Formula & Space group & System & experimental value & Functional & Result \\
\hline
hexagonal lanthanum sesquioxide & #164 & under biaxial strain of +2% in the (112̄0) plane & La2O3 (C-form, Ia-3): optical gap 5.6 eV (film, onset of strong absorption, UV absorption edge) & GW (G0W0 from PBE) & calculated minimum direct band gap 5.818 eV \\
tetragonal calcium metastannate (CaSnO₃) & #127 & - & - & r2SCANh & calculated minimum direct band gap 4.024 eV; median photon energy of the optical transitions 10.21 eV \\
trigonal yttrium titanium tantalum oxide (YTiTaO₆) & #163 & - & - & HSE06 & calculated minimum direct band gap 5.085 eV \\
cubic krypton (Kr) & #225 & - & Kr (solid, Fm-3m): band gap 11.7 eV (20 K, optical absorption) & HSE06+D3 & calculated minimum direct band gap 8.644 eV; polycrystalline shear modulus in the Voigt-Reuss-Hill approximation 0.88 GPa; modulus of elasticity (Hill average) 2.24 GPa; elastic stiffness constant C11 2.30 GPa; elastic stiffness constant C12 1.30 GPa; elastic stiffness constant C44 1.29 GPa \\
GaAl3P2Sb2 & Amm2 & - & - & HSE06 & calculated minimum direct band gap 1.132 eV \\
In2SnF4 & I4/mmm & on the lattice of In2PbF4 & - & r2SCAN+rVV10 & calculated minimum direct band gap 2.184 eV \\
tetragonal GaTlLi₂Se₄ & #121 & strained +1.5% in shear between [001] and [110] & - & HSE06 & calculated minimum direct band gap 1.585 eV; orientationally averaged effective hole mass (harmonic average) 0.435 mₑ; strain energy -0.172 meV/atom; σ_shear 0.279 GPa \\
wurtz-stannite CdCu₂SiSe₄ & - & - & - & LDA & calculated minimum direct band gap 0.265 eV \\
rhombohedral ZnBa₃Se₄ & #167 & +0.8% strain applied along the [0001] axis & - & HSE06 & calculated minimum direct band gap 2.769 eV; median photon energy of the optical transitions 6.513 eV \\
hexagonal AlB₅N₄P₂ & #187 & - & - & evGW0@r2SCAN & calculated minimum direct band gap 1.869 eV \\
triclinic arsenious sulfide (As₂S₃) & #2 & +1.5% strain along the [010] axis, no transverse cell relaxation & unstrained As2S3 (phase not stated): smallest direct gap 2.9 eV (single crystal, 10 K, strong direct-transition edge, optical absorption) & HSE06+D3 & calculated minimum direct band gap 3.087 eV; strain energy 0.463 meV/atom; σ (uniaxial, tension positive) 0.369 GPa \\
pyrochlore Bi2Sn2O7 & Fd-3m & +1% biaxial strain in the (110) plane & - & HSE06 & calculated minimum direct band gap 4.194 eV; strain energy 2.345 meV/atom; mean in-plane stress (negative in compression) 2.952 GPa \\